TiPtSi2 [Pmmm] by DFT-r2SCAN → volume 14.1 Å³/atom
PtPdSn8 [C222], +1% uniaxial strain along [100] by DFT-PBEsol → volume 23.5 Å³/atom